[DFT-HSE06] Hf2WAu (space group P4/mmm) (remark: without LO-TO splitting): ω_max(Γ) = 169 cm^-1
[DFT-r2SCAN] Sc2N (space group P-3m1): average volume per atom = 16.2 Å³/atom